DFT results

Calculations on monoclinic Ni1 Pd1 Si2 (P2₁/m, #11) ((001) biaxial strain, ε = -1.5%) with GGA-PBEsol yield a maximum first-shell Si–neighbour separation r_max of 2.720 angstrom and an out-of-plane strain ε⊥ for the (001) orientation of 1.182 %.